Simulation summary

1. InSe (space group I4/mmm): r2SCANh formation energy -0.6 eV per atom [expt.: InSe (phase not stated): formation enthalpy -28.2 kcal/mol, or -0.611 eV/atom (298 K, combustion calorimetry)]
2. Li₂Se₂ (10-10) surface (space group P6₃/mmc): r2SCAN specific surface energy 0.3 J/m2
3. FeSb4 (space group C2/m): r2SCAN bulk modulus 58 GPa
4. Ag₃CsTe₂ (space group C2/m): r2SCAN+rVV10 total magnetic moment per atom 0.0 Bohr magnetons per atom
5. AgCuCdSiTe4 (space group I-4): AMSET without the carriers' screening of phonons (r2SCAN's bands fitted to HSE06's, with spin-orbit coupling) polar optical phonon (POP) fraction of intrinsic hole scattering at 600 K 91 %, ratio of the maximum p-type power factor along the best axis to the worst-axis power factor at the same carrier concentration (AMSET, 600 K) 1.1, AMSET best-axis power factor S²σ at optimal hole doping at 600 K 20.2 μW/(cm K²), p-type conductivity at p = 10¹⁹ cm⁻³ and 600 K (AMSET) 78 S/cm, μ_h (p = 10¹⁹ cm⁻³, 600 K, AMSET) 49 cm² V⁻¹ s⁻¹
6. 1T-PtSe₂, temperature: 300, mass of: Pt, mass: 79.0: Boltzmann equation in r2SCAN+rVV10, with Pt's mass set to 79 (remark: without scattering by electrons) κ_l,avg (300 K, BTE, r2SCAN, mass of one element modified) 35.23 W m-1 K-1, phonon thermal conductivity κ_ph in the highest-κ direction at room temperature, from the Boltzmann equation with r2SCAN and a modified mass for one element 50.93 W m-1 K-1, r2SCAN BTE phonon thermal conductivity κ_ph in the direction of poorest heat conduction at room temperature, with one element assigned a different mass 3.82 W m-1 K-1, κ_L,max/κ_L,min at room temperature (r²SCAN, BTE, mass of one element modified) 13.32, direction-averaged κ_L at room temperature without isotope scattering (r2SCAN phonon BTE, modified atomic mass for one element) 38.06 W m-1 K-1, lattice thermal conductivity along the a axis at room temperature from the Boltzmann transport equation in r2SCAN with the atomic mass of one element changed 50.93 W m-1 K-1
7. CaGeO₃ perovskite (space group Pnma): r2SCAN total magnetic moment per atom 0.0 Bohr magnetons per atom
8. Cr3B2 (space group P4/mbm): r2SCAN mass density 6.64 g cm⁻³, signed distance to the hull of all other phases (positive above) 34 meV atom⁻¹, cohesive energy of the solid 4.87 eV per atom, density of states at the Fermi level 0.77 per eV per atom [expt.: Cr3B2 (phase not stated): density 6.13 g/cm³ (pycnometry)]
9. Ra2Mn2Sb2O (space group P63/mmc): r2SCAN+rVV10 modulus of rigidity (G) 29 GPa, E 72 GPa
10. F₅GeV (space group C2/c): r2SCAN+U formation energy -2.7 eV per atom
11. HgS₂Sc₄ (space group Cmcm): r2SCAN total magnetic moment per atom 0.0 Bohr magnetons per atom
12. Al₃CaMg (space group I-4m2): G0W0 from r2SCAN G0W0 quasiparticle lifetime of electrons 2 eV above the Fermi level 10.7 fs, G0W0 electron inelastic scattering length at 2 eV 6.8 nm, G0W0 electron inelastic scattering length at 5 eV 0.89 nm, G0W0 hole lifetime at 2 eV 5.9 fs, inelastic mean free path (IMFP) of 2 eV holes from G₀W₀ 4.1 nm
13. CuGa₃P₂Se₂ (space group P-4m2): DD-r2SCANH with spin-orbit coupling DD-r²SCANH direct–fundamental gap difference E_g,dir − E_g 0.00 eV
14. Cs₃O₄Ta (space group Pnma): Boltzmann equation in r2SCAN average phonon broadening relative to mode frequency at room temperature from the BTE with the r2SCAN functional 21.74 %
15. Ag₃Li₁₃ (space group Amm2): r2SCAN with the coupling to phonons Sommerfeld coefficient γ (r2SCAN, SOC-corrected where applicable) 20.87 mJ/(mol K²)
16. TaNi6In (space group P4/mmm): the bands' velocities (r2SCAN, with PBEsol's spin-orbit correction) unscreened plasma frequency ω_p from the r²SCAN functional 2.25 eV